crystal & system & functional & remark & result \\
\hline
bare Cu(111) & tetrakis(dimethylamido)hafnium adsorbed on a full inhibitor layer of trichloro(propyl)silane (bound by Si(nPr)Cl3 → SiC3H7Cl2* + Cl*; 2.0 per nm²), 1.48 nm² cell, gas at 10 Pa & transition-state theory on r2SCAN+rVV10 & not checked against measurements; with estimated vibrations & base-10 logarithm of the equilibrium fractional coverage of the intact adsorbate at 250 °C, without reactions -9.0 \\
Co(0001) with one in four surface atoms substituted by Ir & - & RPBE & the added element's arrangement is assumed & E$_d$ − E$_F$ (outermost-layer Co atoms) -1.43 eV; E$_d$ − E$_F$ (outermost-layer Ir atoms) -2.10 eV \\
Al$_2$SiO$_5$ in non-crystalline form & reaction Si-O + NH3 → Si-NH2 + H-O of one molecule with one Si-O bond, at a representative 1.66 Å Si–O bond, with the attacked Si coordinated by 4 O, and the leaving O by 1 Si and 2 Al at 106° and 116° to that bond & rev-vdW-DF2 on r2SCAN+rVV10 geometries & barely checked against measurements; a learned potential made the glass; other bonds change too; probably about 0.2 eV too low, to judge by coupled cluster on molecules; the search is unsure in glasses with a metal; includes the molecule's move from another atom, where it may react more easily; the attacked bond doesn't fully break & E$_{TS}$ − E(lowest state of the molecule beside the bond) 2.66 eV \\
a-Al$_2$O$_3$ with a surface OH coverage of 7.2 per nm² & reaction [CH3O3S]* + MoCl5 → Cl* + [CH3O3S]MoCl4 at a full inhibitor layer of methanesulfonic acid (bound by MeSO3H + OH* → CH3SO3* + H2O; 3.6 per nm²), 1.11 nm² supercell & optB88-vdW//r2SCAN+rVV10 & not checked against measurements; in the adsorbed product the ligand only bridges to the surface; one patch of a glass that a learned potential made; the slab has a lower form & reaction energy from the separated reactants to the adsorbed products -0.76 eV \\
Si2N• center near the Si$_3$N$_4$/Si(111) interface & 0.8 Å into the a-Si$_3$N$_4$ from interface 1 & HSE06 & one site in one model & net spin magnetic moment in charge state +1 0.00 Bohr magnetons; shortest bond length of the N atom, to N, charge state +1 1.584 Å; IAO partial charge on N (charge state +1) -0.74 e \\
anatase-phase TiO$_2$ with 2 Y substituted for Ti and 2 H inserted interstitially in a cell of 8 formula units & lowest-energy configuration found, zero stress, space group P1, axes of the ideal anatase cell with a ≤ b & PBEsol on r2SCAN+rVV10 geometries & not checked against measurements; the anatase cell is partly reconstructed & site-averaged aa component of the O Born effective charge tensor -3.04 e; bb component of the Born effective charge tensor averaged over O sites -2.53 e; average c-axis Born charge of oxygen -2.70 e; site-averaged aa component of the H Born effective charge tensor 0.78 e; bb component of the Born effective charge tensor averaged over H sites 0.67 e; average c-axis Born charge of hydrogen 1.01 e \\
H$_2$ adsorbate on the Ru(10-15) slab with a pre-existing adlayer of 2.4 Cp rings/nm² & surface cell area 1.69 nm² & rev-vdW-DF2 & the search may have missed a lower arrangement of the layer & shortest interfacial H–Ru bond, adsorbate H to surface Ru 1.73 Å; hydrogen–hydrogen bond length in the adsorbate 0.94 Å \\
amorphous In-Ga-Zn oxide (In:Ga:Zn = 5:1:3) & Zn atom (bonded to 4 O; 2.61 Å from the defect) at an O vacancy holding one H (charge +1; as H on metal; the missing O was bonded to 3 In and 1 Zn; nearest metals In at 1.9 Å, In at 2.5 Å, In at 2.5 Å, Zn at 2.6 Å and In at 3.3 Å) & r2SCAN & such values missed their lab check; a learned potential made the glass; includes a lasting rearrangement of the glass; the sign means little, as η is near 1 & ⁶⁷Zn C_Q 30.8 MHz; asymmetry η$_Q$ of the quadrupole coupling tensor 0.94 \\
a free-standing (001) film of 6 cation layers cut from polar orthorhombic (Pca21) ZrO2 & polar axis c, with 2 NH3 taken up on each face per 27 Å² cell, faces named by its polarization as cut & r2SCAN+rVV10 & not checked against measurements; the film left that phase as it relaxed, and what it became depends on the search; sensitive to the arrangement of H & difference in vacuum energy level, positively poled face minus negatively poled face -1.20 eV \\
H interstitial in amorphous In$_2$O$_3$ & 180-atom cell, configuration 4 & r2SCAN & a learned potential made the glass; not checked against measurements; the RPA puts such levels lower in energy; the trap may ionise in a larger cell & depth of the thermodynamic transition level ε(+1/-1) below the CBM, using the most stable site for each charge -1.04 eV \\
the third transition state in the aqueous cleavage of the Ge-O bond of GeCl(OH)2-OGeH3 (a cluster model of GeO2) by OH⁻ & 3 further explicit waters, etchant at 1 mol/L, associative path; at this point: Ge-O breaks & B3LYP-D4/C-PCM & - & Ge-O bond distance (bond to the leaving group) 2.358 Å; abs(ν$_{imag}$) 95 1/cm \\
gas-phase reaction Cu(hfac)(vtms) → Cu(vtms) + hfac & hfac: hexafluoroacetylacetonate, vtms: vinyltrimethylsilane, SiC5H12 & rev-vdW-DF2//PBE0-D3(BJ) & not checked against measurements & ΔH_298K of reaction 487.9 kJ/mol \\
amorphous In-Ga-Zn oxide (In:Ga:Zn = 1:1:4) & O atom (bonded to 1 In, 2 Ga and 1 Zn at 1.89 to 2.17 Å), defect-free, quenched sample 3 & HSE06 on r2SCAN geometries & such values missed their lab check; a learned potential made the glass & C_Q(¹⁷O) 1.40 MHz \\
first intermediate in the aqueous cleavage of the Si-H bond of Si(OH)3-H by F⁻ & 3 further explicit waters, etchant at 1 mol/L, associative path; at this point: adduct & B3LYP-D4/C-PCM & - & Si-H bond distance (bond to the leaving group) 1.487 Å; new-bond length d(Si–F) 1.776 Å; angle between the newly bound group and the leaving group at the reaction center 88 degrees \\
single In atom adsorbed on a free-standing 1H-MoS$_2$ monolayer containing one substitutional Re at one Mo site & at the site where it adsorbs & r2SCAN+rVV10 & this method missed its lab check & out-of-plane distance from the center plane of the sheet 3.78 Å \\
clean W(110) & reaction Ta(NMe2)5 → Ta(NMe2)4* + NMe2* (Ta(NMe2)5 = pentakis(dimethylamido)tantalum) at a full inhibitor layer of butanethiol (bound by BuSH → C4H9* + S* + ½ H2; 2.7 per nm²), less one molecule per cell,, 1.48 nm² supercell & optB88-vdW//r2SCAN+rVV10 & not checked against measurements; from a constrained structure, not a true saddle; the inhibitors move aside, over an unknown barrier & E$_{TS}$ − E(separated reactants) -0.22 eV; activation energy E$_a$ referenced to the adsorbed state 1.23 eV; increase in TS energy caused by the inhibitor, relative to the uninhibited surface, each at its best site 1.73 eV \\